Calculated properties

Interstitial Si in MgZnSe2 (P-4m2) (an ordered alloy) was studied in DD-RSH-CAM (remark: a lower state may be missing; this method missed its lab check), where its transition level ε(0/2-) measured from the VBM equals 3.38 eV and its transition level ε(0/2-) measured down from the CBM equals 0.37 eV. Within r2SCAN+rVV10 on rev-vdW-DF2 geometries, an ordered monolayer of the amine C10H6F17N (R-NH2 → RNH2*, R = 1H,1H,2H,2H-perfluorodecyl) on bare GaN(10-10) (remark: this kind of calculation missed its lab check; at one density or more, protons moved, so the layer isn't quite the equation's product) is found to have a surface coverage that minimizes the energy per molecule (out of 2.03, 2.43 and 3.04) of 2.03 molecules/nm². a Si vacancy with 3 N in place of 3 C beside it near the interface of nitrided SiO2 on the polar faces of 4H-SiC (3.2 Å into 4H-SiC from interface 1, Si face (0001) of 4H-SiC against nitrided SiO2) was studied in HISS (remark: one site in one model; the same calculation in HSE06 missed its lab check), where its (+1/0) charge transition level above the VBM of 4H-SiC equals 1.83 eV and its (0/-1) charge transition level above the VBM of 4H-SiC equals 1.98 eV. Within RPBE on r2SCAN geometries, the gallium interstitial (Ga_i) in MoN (#62) (remark: not checked against measurements; the perfect host can distort, which makes this less sure; it pushes an atom of N off its site) is found to have a solution energy of Ga relative to bulk Ga of 7.01 eV. Aluminum-site zirconium (ZrAl) in α-Al2O3 (spin magnetic moments of 0 and 1 μB in charge states +1 and 0, respectively) was studied in HISS (remark: the carrier changes its orbital on the way; from an extrapolated curve; such barriers missed their lab check, and real ones can be far lower), where its classical thermal barrier for electron capture from the 1D configuration-coordinate model, starting charge state +1 equals 0.45 eV. Within LAK on r2SCAN geometries, an O atom (bonded to 1 In, 2 Ga and 1 Zn at 1.88 to 2.46 Å) in amorphous oxide with a metal composition of In:Ga:Zn = 1:2:1 (defect-free quenched configuration #5) (remark: such values missed their lab check; a learned potential made the glass) is found to have a ¹⁷O C_Q of -2.09 MHz. The band of the skeletal bend at Ge bonded to three Ge and N (mixed with the motion of the slab's own bonds; skeletal bend at N bonded to two C and Ge; one mode per cell) at the reacting site after the step Hf(NMe2)4 → Hf(NMe2)3* + NMe2* on bare buckled-dimer Ge(100)-p(2×2) surface (simulation cell of 1.3 nm²) was studied in GGA-PBEsol (remark: not checked against measurements; another conformer than in r2SCAN+rVV10; the product may have lower forms), where its IR intensity per cell with the field normal to the surface equals 0.2 km/mol. SiCl4/Rh(100) was studied in rev-vdW-DF2 (remark: this method missed its lab check), where its ΔE_ads (negative for stable adsorption) equals -0.62 eV and its reaction energy to form it from the gases HCl, SiH4 and H2 equals -3.77 eV. the aqueous conversion of [ScF3(OH)(H2O)2]⁻ (distorted octahedral, singlet) to [ScF3(OH)]⁻ (tetrahedral, singlet) (balanced by liquid water) was studied in ωB97M-V/SMD//B3LYP-D4 with no outer waters (remark: not checked against measurements), where its standard Gibbs free energy change at 25 °C equals 11.0 kJ mol⁻¹. Within HSE06 ΔSCF on r2SCAN+rVV10 geometries, a C atom (in C4H9O; bonded to O and 3 C) of the adsorbed product of the step OH* + tBuOH → OtBu* + H2O on hydroxylated anatase TiO2 (001) facet with 4.7 singly coordinated OH groups per nm² (surface coverage 0.78 nm⁻²) (remark: the real surface's full reconstruction is left out; the product may have lower forms) is found to have a C 1s binding energy (referenced to the vacuum level of the adsorbate-free surface, calibrated to one measured line) of 291.91 eV. the reaction SiCl2I* → SiClI* + Cl* on Si/Ti-terminated Ti5Si3(0001) was studied in harmonic transition-state theory on RPBE//rev-vdW-DF2 (remark: the program warned about an electronic state; the barrier may be too low, as DFT didn't follow the whole path), where its log10 of the rate constant of the forward reaction in s⁻¹ at 200 °C equals 6.4, its log10 of the rate constant of the forward reaction in s⁻¹ at 300 °C equals 7.6, its log10 of the rate constant of the forward reaction in s⁻¹ at 400 °C equals 8.4 and its log10(k_rev/s⁻¹) at 300 °C, per site at unit coverages equals -3.6. Vanadium-site iron (Fe_V) in VN (#187) (Δμi ≤ 0 and vacancy E_f ≥ 0 as the only bounds on the rich limits, no limits from other compounds) was studied in PBEsol on r2SCAN geometries (remark: not checked against measurements), where its heat of solution of bulk iron at the V-rich limit equals 2.78 eV and its heat of solution of bulk iron at the N-rich limit equals 0.02 eV.